Relaxed structures from a DFT study of Ge on Al's site at the perfect basal screw dislocation in AlN (P63mc)

They can include metastable forms and reference structures, such as a clean host or a free molecule. Learned potentials proposed many of the starting structures, and made any amorphous part.

The defect in the dipole's cell (Al287GeN288, charge +1), relaxed in r2SCAN:
576
Lattice="16.2484 -14.9327 1.5532 16.1962 14.9327 -1.5536 0 0 12.4276" pbc="T T T"
N 22.728 7.171 -0.655
Al 10.132 7.765 -0.598
Al 20.933 7.769 -0.479
N 20.94 9.667 -0.457
Al 11.933 10.244 -0.45
N 20.929 4.706 -0.372
Al 11.944 5.286 -0.386
N 11.929 7.181 -0.438
N 17.327 7.186 -0.367
Al 15.533 7.773 -0.36
N 15.535 9.667 -0.361
Al 17.329 10.256 -0.356
N 15.538 4.694 -0.28
Al 17.329 5.291 -0.292
N 17.326 12.154 -0.287
Al 15.532 12.739 -0.263
N 11.93 2.192 -0.163
Al 20.902 2.809 -0.223
N 17.316 2.203 -0.118
Al 15.528 2.8 -0.131
N 15.557 -0.292 0.121
Al 17.343 0.31 0.096
N 20.938 -0.303 0.183
Al 11.96 0.294 0.16
N 3.778 2.2 0.182
Al 29.055 2.782 0.178
N 17.344 -2.787 0.292
Al 15.558 -2.177 0.267
Al 22.7 0.324 0.251
N 25.397 2.186 0.319
N 11.967 -2.8 0.359
Al 20.952 -2.198 0.384
N 10.204 -0.31 0.353
Al 10.176 -2.193 0.504
Al 7.447 2.788 0.518
N 10.167 -5.276 0.625
Al 22.759 -4.674 0.624
N 22.74 -2.776 0.595
N 7.441 4.684 0.581
Al 25.442 5.268 0.603
N 26.383 -5.27 0.932
Al 6.536 -4.674 0.932
N 9.214 7.173 0.94
Al 23.641 7.762 0.874
N 6.527 -2.775 0.961
Al 23.659 2.788 1.038
N 23.66 4.684 0.975
Al 9.228 5.273 0.952
Al 26.396 -2.196 1.054
N 20.023 7.188 1.092
Al 12.837 7.768 1.123
N 12.839 9.661 1.11
Al 20.028 10.253 1.114
N 28.182 -2.796 1.198
Al 4.735 -2.201 1.173
N 26.418 -0.309 1.205
N 9.181 2.186 1.235
N 12.848 4.691 1.194
Al 20.021 5.295 1.181
N 14.632 7.182 1.194
Al 18.228 7.774 1.178
N 18.232 9.669 1.188
Al 14.633 10.252 1.193
Al 6.486 0.322 1.304
N 18.23 4.7 1.269
Al 14.639 5.287 1.258
N 14.632 12.148 1.274
Al 18.229 12.738 1.275
N 4.724 -0.302 1.373
N 31.78 -0.293 1.436
Al 28.176 0.285 1.398
N 14.627 2.2 1.44
N 19.993 2.201 1.373
Al 12.84 2.799 1.377
Al 18.214 2.804 1.412
Al 1.122 0.296 1.461
N 14.651 -12.735 1.669
Al 18.248 -12.145 1.699
N 12.877 -0.302 1.73
N 18.245 -0.295 1.674
Al 14.652 0.305 1.657
Al 20.028 0.313 1.688
N 28.147 2.19 1.717
N 18.257 -10.236 1.836
Al 14.664 -9.698 1.848
N 14.664 -2.794 1.832
Al 18.253 -2.187 1.839
Al 4.688 2.803 1.779
N 12.873 -10.246 1.912
Al 20.055 -9.649 1.926
N 14.671 -7.764 1.897
N 18.252 -5.274 1.92
Al 14.645 -4.669 1.943
N 20.038 -2.788 1.937
Al 12.866 -2.192 1.884
Al 9.226 0.274 1.899
N 6.441 2.176 1.938
Al 26.369 2.792 1.885
N 20.044 -7.753 2.012
Al 12.836 -7.166 1.986
Al 18.268 -7.159 1.953
N 12.87 -5.283 1.999
Al 20.058 -4.679 1.997
N 23.719 -0.296 1.951
N 9.242 -2.782 2.102
N 26.377 4.681 2.108
Al 6.51 5.268 2.124
N 9.242 -7.764 2.169
Al 23.671 -7.17 2.236
N 23.673 -5.268 2.202
Al 9.248 -4.681 2.195
Al 23.674 -2.19 2.161
N 7.457 -5.268 2.46
Al 25.469 -4.679 2.47
Al 7.458 -2.19 2.502
Al 22.725 5.271 2.539
N 22.728 7.171 2.452
Al 10.132 7.764 2.509
N 25.456 -2.779 2.562
N 10.158 4.684 2.553
Al 20.933 7.769 2.628
N 3.824 -2.783 2.726
N 7.507 -0.295 2.711
N 22.655 2.176 2.724
N 20.929 4.706 2.735
Al 11.944 5.286 2.721
N 11.928 7.181 2.669
N 17.327 7.185 2.74
Al 15.533 7.772 2.747
N 15.535 9.667 2.746
N 20.94 9.667 2.65
Al 11.933 10.244 2.657
Al 29.087 -2.199 2.78
Al 25.44 0.27 2.766
Al 10.155 2.799 2.777
N 15.538 4.694 2.827
Al 17.329 5.291 2.815
Al 17.329 10.256 2.751
N 17.326 12.153 2.82
Al 15.532 12.738 2.844
N 29.093 -0.301 2.935
N 11.93 2.191 2.944
Al 20.902 2.809 2.884
N 2.028 -0.294 2.988
Al 3.811 0.306 2.975
Al 30.872 0.29 3.009
N 17.316 2.201 2.988
Al 15.529 2.799 2.977
N 17.345 -12.733 3.227
Al 15.556 -12.153 3.242
N 15.557 -0.296 3.226
Al 17.342 0.307 3.203
N 20.938 -0.304 3.289
Al 11.96 0.293 3.268
N 3.777 2.2 3.289
Al 29.057 2.785 3.286
N 15.564 -10.245 3.386
Al 17.359 -9.658 3.402
N 17.35 -2.786 3.397
Al 15.56 -2.187 3.376
Al 22.7 0.323 3.358
N 25.397 2.186 3.426
N 20.958 -10.23 3.48
Al 11.964 -9.661 3.496
N 11.962 -7.762 3.544
N 17.352 -7.758 3.474
Al 15.573 -7.163 3.492
N 15.561 -5.278 3.469
Al 17.357 -4.674 3.471
N 11.968 -2.802 3.464
Al 20.952 -2.199 3.492
N 10.204 -0.31 3.46
Al 20.963 -7.169 3.589
N 20.96 -5.272 3.566
Al 11.956 -4.69 3.565
Al 10.178 -2.194 3.611
Al 7.446 2.788 3.626
Al 10.154 -7.174 3.708
N 10.167 -5.277 3.731
Al 22.757 -4.675 3.731
N 22.74 -2.777 3.702
N 7.441 4.684 3.688
Al 25.443 5.268 3.71
N 22.752 -7.764 3.763
N 26.383 -5.27 4.039
Al 6.537 -4.674 4.039
N 9.214 7.172 4.047
Al 23.642 7.762 3.98
N 6.527 -2.775 4.068
Al 23.66 2.788 4.145
N 23.66 4.684 4.081
Al 9.228 5.273 4.059
Al 26.396 -2.196 4.161
N 20.023 7.188 4.199
Al 12.837 7.768 4.23
N 12.839 9.661 4.217
Al 20.028 10.253 4.221
N 28.182 -2.796 4.305
Al 4.735 -2.201 4.28
N 26.418 -0.309 4.312
N 9.181 2.186 4.342
N 12.848 4.69 4.301
Al 20.021 5.295 4.288
N 14.632 7.181 4.301
Al 18.228 7.774 4.285
N 18.232 9.669 4.296
Al 14.633 10.252 4.3
Al 6.485 0.322 4.411
N 18.23 4.699 4.376
Al 14.639 5.286 4.365
N 14.632 12.148 4.381
Al 18.229 12.738 4.381
N 4.724 -0.302 4.48
N 31.78 -0.294 4.543
Al 28.177 0.285 4.504
N 14.627 2.197 4.546
N 19.994 2.201 4.48
Al 12.84 2.797 4.484
Al 18.214 2.802 4.518
Al 1.122 0.297 4.567
N 14.651 -12.738 4.776
Al 18.246 -12.141 4.805
N 12.876 -0.304 4.836
N 18.245 -0.296 4.782
Al 14.652 0.3 4.763
Al 20.027 0.312 4.794
N 28.147 2.189 4.824
N 18.258 -10.239 4.945
N 14.661 -2.793 4.942
Al 18.253 -2.191 4.945
Al 4.687 2.803 4.885
N 12.873 -10.25 5.02
Al 14.662 -9.664 4.959
Al 20.052 -9.647 5.034
N 14.656 -7.764 5.015
Al 18.259 -7.167 5.043
N 18.254 -5.273 5.028
Al 14.657 -4.683 5.029
N 20.04 -2.788 5.044
Al 12.868 -2.196 4.992
Al 9.226 0.274 5.006
N 6.44 2.175 5.045
Al 26.37 2.792 4.991
N 20.048 -7.752 5.123
Al 12.859 -7.171 5.095
N 12.868 -5.281 5.106
Al 20.053 -4.682 5.103
N 23.72 -0.296 5.058
N 9.243 -2.782 5.208
N 26.377 4.68 5.215
Al 6.509 5.269 5.23
N 9.243 -7.764 5.275
Al 23.67 -7.171 5.343
N 23.673 -5.268 5.309
Al 9.248 -4.681 5.301
Al 23.674 -2.191 5.268
N 7.457 -5.268 5.567
Al 25.469 -4.68 5.576
Al 7.458 -2.19 5.609
Al 22.725 5.271 5.646
N 22.728 7.171 5.559
Al 10.132 7.764 5.616
N 25.456 -2.779 5.669
N 10.158 4.684 5.659
Al 20.933 7.769 5.735
N 3.824 -2.783 5.833
N 7.506 -0.295 5.818
N 22.655 2.175 5.831
N 20.929 4.706 5.841
Al 11.944 5.286 5.828
N 11.928 7.181 5.776
N 17.327 7.185 5.847
N 20.94 9.667 5.757
Al 11.933 10.244 5.764
Al 29.087 -2.199 5.887
Al 25.44 0.27 5.872
Al 10.155 2.798 5.884
N 15.538 4.693 5.933
Al 17.329 5.29 5.922
Al 15.533 7.772 5.854
N 15.535 9.667 5.853
Al 17.329 10.256 5.858
N 17.326 12.153 5.927
N 29.094 -0.301 6.042
Al 20.902 2.808 5.991
Al 15.532 12.739 5.951
N 2.028 -0.294 6.095
Al 3.811 0.306 6.082
Al 30.873 0.291 6.114
N 11.93 2.191 6.051
N 17.316 2.2 6.096
Al 15.529 2.797 6.083
N 17.344 -12.734 6.333
Al 15.555 -12.148 6.346
N 15.557 -0.297 6.334
Al 17.342 0.305 6.31
N 20.938 -0.304 6.396
Al 11.96 0.291 6.374
N 3.777 2.2 6.396
Al 29.057 2.786 6.39
N 15.565 -10.246 6.494
Al 17.357 -9.656 6.506
N 17.349 -2.787 6.505
Al 15.559 -2.191 6.48
Al 22.699 0.323 6.465
N 25.396 2.186 6.533
N 20.958 -10.23 6.587
Al 11.965 -9.658 6.6
N 17.35 -7.758 6.582
Al 15.558 -7.172 6.575
N 15.56 -5.279 6.578
Al 17.355 -4.68 6.573
N 11.967 -2.802 6.573
Al 20.952 -2.2 6.598
N 10.204 -0.311 6.567
N 11.956 -7.76 6.653
Al 20.962 -7.169 6.695
N 20.961 -5.271 6.673
Al 11.959 -4.691 6.668
Al 10.178 -2.195 6.717
Al 7.446 2.788 6.732
Al 10.156 -7.173 6.813
N 10.166 -5.276 6.839
Al 22.757 -4.675 6.838
N 22.741 -2.776 6.809
N 7.441 4.684 6.795
Al 25.443 5.268 6.815
N 22.752 -7.764 6.871
N 26.383 -5.27 7.146
Al 6.537 -4.674 7.146
Al 23.642 7.762 7.087
N 6.527 -2.775 7.175
N 23.66 4.684 7.189
Al 9.228 5.273 7.166
N 9.213 7.172 7.154
Al 26.395 -2.196 7.267
Al 23.66 2.788 7.251
N 20.023 7.187 7.306
Al 12.837 7.768 7.337
N 12.839 9.661 7.324
Al 20.028 10.253 7.328
N 28.182 -2.796 7.412
Al 4.735 -2.201 7.386
N 26.418 -0.309 7.419
N 9.181 2.186 7.449
N 12.848 4.69 7.408
Al 20.021 5.294 7.395
N 14.632 7.181 7.408
Al 18.228 7.774 7.392
N 18.232 9.669 7.402
Al 14.633 10.252 7.407
Al 6.486 0.322 7.517
N 18.23 4.699 7.482
Al 14.639 5.286 7.471
N 14.632 12.149 7.488
Al 18.229 12.739 7.488
N 4.724 -0.302 7.587
N 31.78 -0.293 7.65
Al 28.176 0.285 7.61
N 19.994 2.201 7.587
Al 12.84 2.797 7.59
Al 18.214 2.802 7.625
Al 1.122 0.297 7.673
N 14.627 2.197 7.653
N 14.651 -12.737 7.882
Al 18.246 -12.141 7.909
N 12.876 -0.303 7.944
N 18.245 -0.296 7.89
Al 14.652 0.3 7.869
Al 20.027 0.312 7.901
N 28.146 2.19 7.93
Al 18.253 -2.191 8.049
Al 4.688 2.803 7.991
N 12.873 -10.249 8.126
N 18.258 -10.239 8.052
Al 14.662 -9.663 8.06
Al 20.053 -9.646 8.139
N 14.656 -7.763 8.134
Al 18.258 -7.166 8.138
N 18.254 -5.273 8.137
Al 14.657 -4.682 8.126
N 14.661 -2.791 8.052
Al 12.867 -2.196 8.098
Al 9.226 0.274 8.113
Al 26.369 2.792 8.097
N 20.047 -7.751 8.232
Al 12.859 -7.17 8.197
N 12.869 -5.28 8.215
Al 20.053 -4.682 8.209
N 20.04 -2.788 8.152
N 23.72 -0.296 8.165
N 6.44 2.176 8.152
N 9.243 -2.782 8.316
N 26.378 4.681 8.323
Al 6.51 5.268 8.337
N 9.243 -7.764 8.383
Al 23.67 -7.171 8.45
N 23.673 -5.268 8.417
Al 9.249 -4.681 8.407
Al 23.674 -2.191 8.374
N 7.458 -5.268 8.675
Al 25.469 -4.68 8.683
Al 7.458 -2.19 8.716
N 22.728 7.171 8.666
Al 10.132 7.764 8.723
N 25.456 -2.779 8.776
N 10.158 4.684 8.766
Al 22.725 5.271 8.752
Al 20.933 7.769 8.842
N 3.824 -2.782 8.94
N 7.506 -0.295 8.925
N 22.655 2.175 8.938
N 20.929 4.706 8.949
Al 11.944 5.286 8.934
N 11.928 7.181 8.883
N 20.94 9.667 8.864
Al 11.933 10.244 8.87
Al 29.087 -2.199 8.994
Al 25.44 0.27 8.979
Al 10.155 2.798 8.991
N 15.538 4.693 9.04
Al 17.329 5.29 9.028
N 17.327 7.185 8.954
Al 15.533 7.772 8.961
N 15.535 9.667 8.96
Al 17.329 10.257 8.964
N 17.326 12.155 9.034
N 29.093 -0.3 9.148
Al 20.902 2.808 9.097
Al 15.532 12.74 9.058
N 2.028 -0.292 9.201
Al 3.812 0.306 9.188
Al 30.872 0.291 9.22
N 11.93 2.191 9.158
N 17.316 2.201 9.203
Al 15.529 2.798 9.189
N 17.344 -12.733 9.439
Al 15.555 -12.151 9.449
N 15.557 -0.295 9.442
Al 17.342 0.307 9.416
N 20.938 -0.304 9.504
Al 11.96 0.293 9.48
N 3.777 2.2 9.503
Al 29.055 2.783 9.496
N 15.565 -10.244 9.6
Al 17.359 -9.658 9.608
N 17.349 -2.785 9.613
Al 15.56 -2.187 9.585
Al 22.699 0.323 9.572
N 25.396 2.186 9.64
N 20.958 -10.23 9.694
Al 11.964 -9.66 9.703
N 17.351 -7.757 9.69
Al 15.572 -7.162 9.658
N 15.56 -5.277 9.688
Al 17.357 -4.674 9.676
N 11.968 -2.801 9.682
Al 20.952 -2.199 9.704
N 10.204 -0.31 9.674
N 11.962 -7.761 9.763
Al 20.962 -7.17 9.801
N 20.959 -5.273 9.781
Al 11.956 -4.689 9.771
Al 10.178 -2.194 9.825
Al 7.447 2.787 9.839
Al 10.154 -7.174 9.919
N 10.168 -5.277 9.946
Al 22.757 -4.675 9.945
N 22.74 -2.777 9.917
N 7.441 4.684 9.902
Al 25.442 5.268 9.922
N 22.75 -7.764 9.979
Al 23.641 7.762 10.194
N 26.383 -5.27 10.252
Al 6.537 -4.674 10.252
N 6.527 -2.775 10.282
N 23.66 4.684 10.295
Al 9.228 5.273 10.273
N 9.214 7.173 10.261
Al 26.395 -2.195 10.374
Al 23.659 2.788 10.358
N 20.023 7.188 10.413
Al 12.837 7.769 10.443
N 12.839 9.661 10.431
Al 20.028 10.253 10.435
N 28.182 -2.796 10.519
Al 4.735 -2.2 10.493
N 26.418 -0.309 10.526
N 12.848 4.691 10.515
Al 20.021 5.295 10.502
N 14.632 7.182 10.515
Al 18.228 7.775 10.499
N 18.232 9.67 10.509
Al 14.633 10.253 10.514
Al 6.486 0.322 10.624
N 9.181 2.186 10.556
N 18.23 4.7 10.59
Al 14.639 5.287 10.578
N 14.632 12.15 10.595
Al 18.229 12.739 10.595
N 4.724 -0.302 10.694
Al 28.176 0.285 10.718
N 19.994 2.201 10.694
Al 12.84 2.798 10.697
Al 18.214 2.803 10.732
N 31.78 -0.29 10.757
Al 1.123 0.296 10.781
N 14.627 2.2 10.761
N 14.651 -12.734 10.987
Al 18.247 -12.145 11.014
N 18.245 -0.295 10.997
Al 14.652 0.304 10.976
Al 20.028 0.313 11.008
N 28.147 2.191 11.037
N 12.877 -0.302 11.051
Al 4.688 2.802 11.098
N 12.874 -10.246 11.233
N 18.258 -10.238 11.157
Al 14.664 -9.695 11.166
Al 20.055 -9.65 11.247
Al 18.267 -7.16 11.226
N 18.252 -5.274 11.244
Al 14.645 -4.668 11.214
N 14.663 -2.791 11.162
Al 12.865 -2.192 11.206
Al 18.253 -2.187 11.155
Al 9.226 0.274 11.22
Al 26.368 2.792 11.205
N 14.667 -7.76 11.252
N 20.04 -7.753 11.342
Al 12.834 -7.165 11.308
N 12.871 -5.282 11.323
Al 20.058 -4.679 11.315
N 20.038 -2.787 11.259
N 23.719 -0.296 11.272
N 6.441 2.175 11.259
N 9.243 -2.782 11.423
N 26.377 4.681 11.429
Al 6.51 5.268 11.444
N 9.242 -7.764 11.489
N 23.673 -5.268 11.523
Al 9.248 -4.681 11.514
Al 23.674 -2.19 11.481
Al 23.671 -7.17 11.556
N 7.458 -5.268 11.781
Al 25.469 -4.679 11.79
Al 7.457 -2.19 11.823
N 25.456 -2.779 11.883
N 10.158 4.684 11.873
Al 22.725 5.271 11.859
N 3.824 -2.782 12.047
N 7.507 -0.295 12.032
N 22.655 2.176 12.045
Al 29.087 -2.199 12.101
Al 25.439 0.27 12.087
Al 10.155 2.799 12.098
N 2.028 -0.292 12.309
N 29.093 -0.3 12.255
Al 3.812 0.306 12.296
Al 30.872 0.29 12.33
N 17.346 -12.731 12.547
Al 15.555 -12.161 12.558
N 15.565 -10.25 12.706
Al 17.359 -9.692 12.716
N 20.958 -10.23 12.8
Al 11.962 -9.661 12.813
N 17.333 -7.759 12.794
Ge 15.559 -7.165 12.788
N 15.56 -5.289 12.793
Al 17.383 -4.664 12.788
N 11.957 -7.76 12.868
Al 20.964 -7.167 12.908
N 20.96 -5.271 12.887
Al 11.955 -4.686 12.882
Al 10.149 -7.173 13.028
N 22.751 -7.764 13.084
